We ran AM05 on CuAgZnZrSe4 [C2] and found that its enthalpy of mixing ΔH_mix from the Fmm2 end members Cu₂ZnZrSe₄ and Ag₂ZnZrSe₄ is -0.870 meV atom⁻¹.